Task: estimate the optB88-vdW result for a neutral Li vacancy (site 2 of 2) in Cs2Li2ZrSe4 in C222 (36-atom cell).
Answer: calculated widest gap in the density of states around EF 2.497 eV and calculated highest occupied to lowest unoccupied eigenvalue gap 0.000 eV

Q: What does PBEsol+DMFT give for V_O⁰ (next to 2 Ni and 2 Zn) in NiZn2O4 in Imma (28-site supercell)?
A: The max. long-lived d moment (PM state) is 0.860 Bohr magnetons and the largest instantaneous d-shell magnetic moment is 1.337 Bohr magnetons.